DFT results

vdW-DF3-opt2 gives the (110) surface of LaTaN2O in Pmc21 (9.9 Å film) (remark: doubtful: it includes the strain energy of another functional's geometry) a surface energy of 1.99 J/m².
r²SCAN predicts that the (100) surface of Fr5HF4 in I4/m (9.7 Å film) has an electron affinity of 0.43 eV.